We ran HSE06 + Boltzmann transport with a constant mean free path on ScGe₂ (No. 63) (geometry optimized at the r²SCAN level, axis convention c < a < b) (remark: the same calculation in r2SCAN missed its lab check; a component's sign depends on the scattering that is assumed; so anisotropic that a polycrystal's value can lie far from the mean) and found that its normal Hall coefficient at 295 K (low field along a, negative for n-type conduction) is 1.33 ×10⁻¹⁰ m³/C, its weak-field ordinary Hall coefficient at 295 K with the magnetic field along the b axis is 1.13 ×10⁻¹⁰ m³/C, its low-field ordinary R_H (295 K, H ∥ c) is 3.51 ×10⁻¹⁰ m³/C and its direction-averaged ordinary low-field Hall coefficient R_H at 295 K (negative for electrons) is 1.99 ×10⁻¹⁰ m³/C. When La2Zn17 (R-3m) (r2SCAN structure) is calculated with HSE06 + Boltzmann transport with a constant relaxation time (remark: the same calculation in r2SCAN missed its lab check on Hall coefficients for a constant mean free path), the normal Hall coefficient at 295 K (low field along a, negative for n-type conduction) is 0.839 ×10⁻¹⁰ m³/C, the low-field ordinary R_H (295 K, H ∥ c) is 3.94 ×10⁻¹⁰ m³/C and the direction-averaged ordinary low-field Hall coefficient R_H at 295 K (negative for electrons) is 1.87 ×10⁻¹⁰ m³/C. When rock-salt NiH (DFT-r2SCAN optimised crystal structure) is calculated with LAK + Boltzmann transport with a constant mean free path (remark: the same calculation in r2SCAN missed its lab check), the normal Hall coefficient at 295 K (low field, negative for n-type conduction) is -0.226 ×10⁻¹⁰ m³/C. We ran r2SCAN + SOC + Boltzmann transport with a constant mean free path on GaBaGe (No. 194) (DFT-r2SCAN optimised crystal structure) (remark: the same calculation in r2SCAN missed its lab check; a component's sign depends on the scattering that is assumed) and found that its normal Hall coefficient at 295 K (low field along a, negative for n-type conduction) is -1.11 ×10⁻¹⁰ m³/C, its low-field ordinary R_H (295 K, H ∥ c) is -7.36 ×10⁻¹⁰ m³/C and its direction-averaged ordinary low-field Hall coefficient R_H at 295 K (negative for electrons) is -3.19 ×10⁻¹⁰ m³/C.